First-principles data

Formula & System & Functional & Remark & log₁₀ k at 100 °C (barrier crossing, k in s⁻¹) & log₁₀ k at 200 °C (barrier crossing, k in s⁻¹) & log₁₀ k at 300 °C (barrier crossing, k in s⁻¹) & log₁₀ k at 400 °C (barrier crossing, k in s⁻¹) \\
\hline
a-SiO₂ (4.1 OH/nm²) & reaction O-H* + O-B(NMe2)2* → (O)2B(NMe2)* + HNMe2 (later ligand exchange; following O-H* + B(NMe2)3 → O-B(NMe2)2* + HNMe2; the grafted B is bonded to one O of the surface), 1.45 nm² cell & transition-state theory on HSE06-D3(BJ)//r2SCAN+rVV10 with a ωB97M-V cluster correction & r2SCAN+rVV10 missed its lab check on barriers; one patch of a glass that a learned potential made & 3.9 & 5.8 & 7.0 & 7.8 \\